{"compound": "α-quartz SiO2", "system": "(C_Si–K_i) defect complex, charge 0, spin 1/2, about C1 symmetry, nucleus: O with 1 C at 1.38 Å, 1 Si at 1.64 Å and 1 K at 2.80 Å, 1.38 Å from the atom with the most spin", "method": "HSE06", "net p spin on the atom (in its PAW sphere) [electrons]": 0.063}
{"compound": "amorphous indium-gallium oxide (2:1 In:Ga)", "system": "O atom (bonded to 3 In and 1 Ga; 2.79 Å from the defect) at an O vacancy (charge +2; the missing O was bonded to 4 In; nearest metals In at 2.3 Å, In at 2.3 Å, In at 2.5 Å, In at 2.7 Å and Ga at 3.8 Å)", "method": "r2SCAN", "remark": "not checked against measurements; a learned potential made the glass; without the cell's charged background, about 0.2 eV higher per unit of positive charge; with the core hole its sign may differ", "initial-state O 1s binding-energy shift (relative to its element's mean in the defect-free film) [eV]": 0.38, "initial-state O 1s binding-energy shift (relative to the same atom without the defect) [eV]": 0.47}
{"compound": "CH3CHCH3/NiAl(100) (Al-terminated)", "method": "rev-vdW-DF2", "net Bader charge on the adsorbate [e]": -0.76, "work function change on adsorption (one adsorbate per 1.0 nm²) [eV]": -0.12, "highest harmonic wavenumber of the adsorbate [cm-1]": 2948}
{"compound": "orthorhombic Si2N2O", "space_group": "Cmc21, #36", "system": "(Al_Si–B_Si) defect complex, charge 0, spin 1, about C1 symmetry, nucleus: O with 1 B at 1.44 Å and 1 Si at 1.63 Å, 2.42 Å from the atom with the most spin", "method": "r2SCAN on HSE06 geometries", "remark": "in a test radical the isotropic part was over 25% off the all-electron value", "isotropic ¹⁷O hyperfine coupling a [MHz]": -16.2, "axial ¹⁷O hyperfine coupling b (A∥ = a + 2b) [MHz]": 3.69}
{"compound": "hexagonal La2O3", "space_group": "P-3m1", "system": "Sb on La's site, charge -1, spin 1/2, about Cs symmetry, nucleus: O with 1 Sb at 2.04 Å and 3 La at 2.44 to 2.46 Å, 2.04 Å from the atom with the most spin", "method": "HSE06", "remark": "this charge is never the stable one", "isotropic ¹⁷O hyperfine coupling a [MHz]": -8.25, "axial ¹⁷O hyperfine coupling b (A∥ = a + 2b) [MHz]": -6.93, "quadrupole coupling eQVzz/h of ¹⁷O [MHz]": -4.28, "field-gradient asymmetry η": 0.04, "net spin on the atom (in its Voronoi cell) [electrons]": 0.051, "net s spin on the atom (in its PAW sphere) [electrons]": 0.001}
{"compound": "unsupported 6-cation-layer Hf0.5Zr0.5O2 (110) slab cleaved from the tetragonal P42/nmc phase", "system": "cations ordered in alternating Hf and Zr planes, 2 H2O added to each face of the 26 Å² surface cell, Miller indices for a 3.6 × 3.6 × 5.2 Å cell", "method": "PBEsol on r2SCAN+rVV10 geometries", "remark": "the same calculation in r2SCAN+rVV10 missed its lab check; the bare film is only metastable; it may have no barrier to the lower form; only metastable", "energy change from the bare film (per H2O taken up, negative if favorable) [eV]": -1.780}
{"compound": "gaseous Hf(NMe2)3(O2CH)", "system": "name: tris(dimethylamido)(formato)hafnium", "method": "binary-encounter-Bethe (BEB) theory on G0W0 levels//ωB97X-D3(BJ)", "remark": "not checked against measurements", "total electron-impact ionization cross section at 10 eV [Å²]": 0.951, "total electron-impact ionization cross section at 12 eV [Å²]": 2.31, "total electron-impact ionization cross section at 15 eV [Å²]": 5.66, "total electron-impact ionization cross section at 20 eV [Å²]": 13.4, "total electron-impact ionization cross section at 30 eV [Å²]": 24.6, "total electron-impact ionization cross section at 50 eV [Å²]": 34.0}
{"compound": "hydroxylated monoclinic HfO2 (-111) facet with 2.3 terminal OH and 2.3 μ-OH groups per nm²", "system": "N atom (bonded to 2 H and C, and to Hf of the surface; donating an H bond to O) of intact adsorbed MeNH2, areal coverage of 0.76 per square nanometer", "method": "HSE06 ΔSCF on r2SCAN+rVV10 geometries", "remark": "its lab check passed, but had no case like this", "core-level N 1s binding energy (from the vacuum level of the adsorbate-free surface, calibrated to one measured line) [eV]": 404.76}
{"compound": "Ag(111) (clean surface)", "system": "ordered monolayer of the alkyne C14H26 (R-C≡CH → RCC* + ½ H2, R = dodecyl), molecular coverage 4.63 nm⁻², 1 per periodic cell", "method": "rev-vdW-DF2", "number of gauche bonds in the tails [per cell]": 0, "mean number of bonds to the surface [per molecule]": 3, "mean bond length from the molecule's C to the surface's Ag [Å]": 2.30}
{"compound": "Cl-atom-loss DEA pathway of gaseous MoCl5(py), e⁻ + MoCl5(py) → MoCl4(py)⁻ + Cl", "system": "py: pyridine", "method": "r2SCAN-D4//ωB97X-D3(BJ)", "remark": "not checked against measurements", "thermochemical threshold energy at 0 K [eV]": -0.33}
{"compound": "w-AlN", "system": "(Ti_Al–Y_Al) defect complex, charge 0, spin 1/2, about Cs symmetry, nucleus: Al with 4 N at 1.84 to 1.91 Å, 3.22 Å from the atom with the most spin, mean of 2 alike", "method": "HSE06", "remark": "the isotropic part lacks core polarization", "isotropic ²⁷Al hyperfine coupling a [MHz]": 1.85, "axial ²⁷Al hyperfine coupling b (A∥ = a + 2b) [MHz]": 0.64}
{"compound": "Ge(111), with one H on each top Ge atom", "system": "etch step (*Ge)GeBr3 + H(g) → *Ge• + GeHBr3(g) (H• breaking the last Ge-Ge back bond), 1.25 nm² cell", "method": "rev-vdW-DF2//r2SCAN+rVV10", "remark": "not checked against measurements", "reaction energy (from the separated reactants to the separated products) [eV]": -0.71, "reaction energy (from the separated reactants to the adsorbed products, before desorption) [eV]": -1.08, "desorption energy of the gaseous product [eV]": 0.37}
{"compound": "a bilayer of H-MoSeTe (Te-Mo-Se from the bottom) on H-MoSeTe (Se-Mo-Te from the bottom) in AbA BaB stacking", "system": "sites lettered from the bottom, anions in capitals", "method": "optB86b-vdW", "remark": "not checked against measurements", "interlayer shear mode of rigid layers [cm-1]": 19.6, "interlayer breathing mode of rigid layers [cm-1]": 27.6}
{"compound": "adsorbate-free Rh (111) facet", "system": "surface Rh atom (bonded to 9 Rh, and to C of the adsorbate; level with the adsorbate-free surface's top heavy atom) beside intact adsorbed RuCp2, areal coverage of 1.01 per square nanometer", "method": "r2SCAN+rVV10", "remark": "partly dissociated, with a bond stretched by over 18%; at best metastable, as a reacted form is lower", "shortest bond length Rh-Rh [Å]": 2.65, "longest bond length Rh-Rh [Å]": 2.73, "bond length Rh-C (to the adsorbate) [Å]": 2.06}
{"compound": "antiferrodistortive SrTiO3", "system": "(Mg_Ti–V_O) defect complex, charge 0, on the O site with 2 Ti at 1.96 Å and 4 Sr at 2.76 Å, atom: O with 1 Ti at 1.86 Å, 1 Mg at 1.99 Å and 4 Sr at 2.67 to 2.89 Å, 2.0 Å from the defect", "method": "r2SCAN", "Bader charge of O (ground state) [e]": -1.36, "change in the Bader charge of O (from the perfect crystal) [e]": -0.05}
{"compound": "a-InGaZnO4 (6.9 OH/nm²)", "system": "band of the O-H stretch of OH bonded to Ga and In (one mode per cell) at the reacting site before the step O-SiH2(NEt2)* + H2O → O-SiH2(OH)* + HNEt2 (earlier: SiH2(NEt2)2 binds at O-H and loses NEt2 as HNEt2), 1.2 nm² surface cell", "method": "PBEsol", "remark": "such values missed their lab check in r2SCAN+rVV10; one small patch, and a learned potential made the glass", "harmonic wavenumber [cm-1]": 3699}
{"compound": "hexagonal Ti2AlN", "space_group": "P63/mmc, #194", "system": "iron diffusing interstitially", "method": "optB86b-vdW on r2SCAN geometries", "magnetic moment of Fe (at the transition state) [μB]": 1.32}
{"compound": "the aqueous cleavage of the Si-N bond of Si(NHSiH3)(NH2)2-NHSiH3 (a cluster model of silicon nitride) by OH⁻ with N(CH3)4⁺", "system": "3 further explicit waters, etchant at 1 mol/L, its parts already together, an alternative to the lowest path found, associative path", "method": "LC-ωPBE-D3(BJ)/SMD//B3LYP-D4", "remark": "this method missed its lab check; ωB97M-V's Si-N barriers are far below those from measured etch rates", "Gibbs energy barrier at 25 °C (largest rise from the reactants or any minimum reached first) [kJ/mol]": 52.7}
{"compound": "amorphous-phase Ga2O3", "system": "O atom (bonded to 3 Ga; 3.43 Å from the defect) at an O vacancy holding two H (charge +2; as one H on metal and a hydroxyl; the missing O was bonded to 3 Ga; nearest metals Ga at 1.7 Å, Ga at 2.1 Å, Ga at 2.9 Å, Ga at 3.3 Å and Ga at 3.4 Å)", "method": "r2SCAN", "remark": "such values missed their lab check; a learned potential made the glass", "quadrupole coupling C_Q of ¹⁷O [MHz]": 5.96, "field-gradient asymmetry η": 0.49}
{"compound": "monoclinic ZrO2", "space_group": "P21/c, #14", "system": "Au_Zr, charge +2, spin 1/2, about C1 symmetry, nucleus: O with 3 Zr at 2.07 to 2.13 Å, 2.66 Å from the atom with the most spin", "method": "PBEsol on HSE06 geometries", "isotropic ¹⁷O hyperfine coupling a [MHz]": -6.54, "axial ¹⁷O hyperfine coupling b (A∥ = a + 2b) [MHz]": -16.8, "net spin on the atom (in its Voronoi cell) [electrons]": 0.108}
{"compound": "Si_2Ge≡Ge• dangling bond with added F, near the SiO2/relaxed Si0.5Ge0.5(001) interface", "system": "within Si0.5Ge0.5, 0.9 Å from interface no. 1", "method": "r2SCAN", "remark": "one site in one model; the site was built around H, so may be tight; a lower structure may be missing; not checked against measurements", "passivation reaction energy (negative if exothermic) exchanging atoms with F2 molecules (Fermi level at mid-gap of Si0.5Ge0.5) [eV]": -3.96, "passivation reaction energy (negative if exothermic) from HF, releasing 1/2 H2 (Fermi level at mid-gap of Si0.5Ge0.5) [eV]": -1.14}
{"compound": "interstitial H in amorphous In-Ga-Zn-O with an In:Ga:Zn atomic ratio of 3:1:1", "system": "independent structural model 8 with 168 atoms", "method": "HSE06 + transition-state theory with r2SCAN prefactors", "remark": "a learned potential made the glass; the activation energy is too high, to judge by measurements", "log10 of the defect's diffusivity in cm²/s (charge +1, at 100 °C)": -19.8, "log10 of the defect's diffusivity in cm²/s (charge +1, at 200 °C)": -15.7, "log10 of the defect's diffusivity in cm²/s (charge +1, at 300 °C)": -13.0, "log10 of the defect's diffusivity in cm²/s (charge +1, at 400 °C)": -11.1}
{"compound": "O-covered Ir(111) (0.25 ML, fcc sites, 2×2)", "system": "N atom (bonded to 2 H and C, and to Ir of the surface; donating 2 H bonds to O) of intact adsorbed tBuNH2, areal coverage of 0.98 per square nanometer", "method": "r2SCAN ΔSCF on r2SCAN+rVV10 geometries", "remark": "not checked against measurements", "core-level N 1s binding-energy shift (relative to N bonded to 2 H and C in gaseous tBuNH2, after adding the adsorbate-free surface's work function) [eV]": 0.43, "initial-state part of the N 1s shift (relative to N bonded to 2 H and C in gaseous tBuNH2, after adding the adsorbate-free surface's work function) [eV]": 3.45, "final-state (screening) part of the N 1s shift (relative to N bonded to 2 H and C in gaseous tBuNH2, after adding the adsorbate-free surface's work function) [eV]": -3.02}
{"compound": "3C-SiC", "space_group": "F-43m", "system": "Au on Si's site, 3C polytype, charge -1, spin 1, about C3v symmetry, nucleus: C with 4 Si at 1.87 to 1.89 Å, 4.82 Å from the atom with the most spin, mean of 3 alike", "method": "HSE06", "remark": "the ground state is unsure", "isotropic ¹³C hyperfine coupling a [MHz]": 3.07, "axial ¹³C hyperfine coupling b (A∥ = a + 2b) [MHz]": 1.04, "net spin on the atom (in its Voronoi cell) [electrons]": 0.017, "net s spin on the atom (in its PAW sphere) [electrons]": 0.001, "net p spin on the atom (in its PAW sphere) [electrons]": 0.010}
{"compound": "CF4 on the GaN(0001) surface with 3/4 ML OH and 1/4 ML H2O on the top Ga atoms", "system": "adsorbed as the whole molecule, 0.95 per square nanometre", "method": "r2SCAN+rVV10", "remark": "the slab has an unscreened polarization field; the surface is metastable, as it has a lower form", "shortest nonbonded distance from adsorbate F to surface H [Å]": 2.45, "largest change in C-F bond length on adsorption [Å]": -0.002}
{"compound": "zinc-blende SiGe", "space_group": "F-43m", "system": "B on Si's site next to Sb on Si's site, an ordered alloy, charge 0, Cs symmetry, local vibrational mode: the 2nd highest of 3", "method": "PBEsol at r2SCAN's lattice", "harmonic wavenumber (64-site cell, one k-point) [cm-1]": 562}
{"compound": "gaseous Pt(MeCp)HMe2", "system": "name: hydridodimethyl(methylcyclopentadienyl)platinum", "method": "G0W0@ωB97X-D3(BJ)//ωB97X-D3(BJ)", "remark": "not checked against measurements", "binding energy of occupied level 1 (counted from the highest, with levels of like energy grouped) [eV]": 8.1, "binding energy of occupied level 2 (counted from the highest, with levels of like energy grouped) [eV]": 8.3, "binding energy of occupied level 3 (counted from the highest, with levels of like energy grouped) [eV]": 9.5, "binding energy of occupied level 4 (counted from the highest, with levels of like energy grouped) [eV]": 10.1, "binding energy of occupied level 5 (counted from the highest, with levels of like energy grouped) [eV]": 10.7, "binding energy of occupied level 6 (counted from the highest, with levels of like energy grouped) [eV]": 11.9}
{"compound": "amorphous gallium-zinc oxide (2:1 Ga:Zn)", "system": "Ga atom (bonded to 4 O at 1.82 to 1.87 Å), defect-free quenched configuration #5", "method": "r2SCAN", "remark": "such values missed their lab check; a learned potential made the glass; the sign means little, as η is near 1", "quadrupole coupling C_Q of ⁷¹Ga [MHz]": -10.6, "field-gradient asymmetry η": 0.98}
{"compound": "tetragonal P42/nmc Hf0.5Zr0.5O2 with Sc and V substituting 9.38% and 9.38% of the cations, respectively", "system": "fully relaxed, single Hf13Zr13Sc3V3O64 SQS", "method": "r2SCAN", "remark": "the same calculation in r2SCAN+rVV10 missed its lab check", "energy relative to the polar Pca21 phase [meV per formula unit]": -17.0}
{"compound": "amorphous gallium-zinc oxide (1:1 Ga:Zn)", "system": "O atom (bonded to 2 Ga and 1 Zn at 1.85 to 2.00 Å), defect-free quenched configuration #5", "method": "HSE06 on r2SCAN geometries", "remark": "such values missed their lab check; a learned potential made the glass; the sign means little, as η is near 1", "quadrupole coupling C_Q of ¹⁷O [MHz]": -4.11}
{"compound": "cubic ZrN", "space_group": "Fm-3m, #225", "system": "random distribution of F on the N sublattice, 12.0 defects per 100 lattice sites, i.e. 24% of the N sublattice, static lattice, directionally averaged", "method": "r2SCAN + Kubo-Greenwood on PBEsol geometries", "remark": "many defects may have changed form on relaxing", "residual resistivity [μΩ cm]": 126, "residual resistivity per defect concentration [μΩ cm per % of sites]": 10}
{"compound": "gaseous TeH(NEt2)", "system": "name: (diethylamido)hydridotellurium", "method": "PBE0-D3(BJ)//ωB97X-D3(BJ)", "remark": "not checked against measurements", "vertical ionization energy [eV]": 8.08, "adiabatic electron affinity (the anion is in loosely held pieces) [eV]": 0.83, "anion vertical detachment energy (the anion is in loosely held pieces) [eV]": 2.35}